Calculated properties

r²SCAN gives La8RuPd2C [P2/m, monoclinic] a field gradient Vzz (Ru) of 3.58 ×10²¹ V/m², a field gradient's asymmetry (Ru) of 0.03, a quadrupole coupling size (Ru) of 39.8 MHz, a highest NQR line (Ru) of 11.9 MHz, a field gradient Vzz (Pd) of -8.80 ×10²¹ V/m² and a field gradient's asymmetry (Pd) of 0.52.
r²SCAN predicts that ScRhP [Pnma, orthorhombic] has a field gradient Vzz (P) of -1.46 ×10²¹ V/m² and a field gradient's asymmetry (P) of 0.79.
r²SCAN predicts that YSc2MgRh4 [R-3m, rhombohedral] has a field gradient Vzz (Y) of 1.16 ×10²¹ V/m², a field gradient's asymmetry (Y) of 0.00, a field gradient Vzz (Sc) of 0.54 ×10²¹ V/m², a field gradient's asymmetry (Sc) of 0.00, a quadrupole coupling size (Sc) of 2.89 MHz and a highest NQR line (Sc) of 0.620 MHz.
r²SCAN predicts that HfSiSe [P4/nmm, tetragonal] has a field gradient Vzz (Hf) of 9.53 ×10²¹ V/m², a field gradient's asymmetry (Hf) of 0.00, a quadrupole coupling size (Hf) of 777 MHz, a highest NQR line (Hf) of 166 MHz, a field gradient Vzz (Si) of -5.18 ×10²¹ V/m² and a field gradient's asymmetry (Si) of 0.00.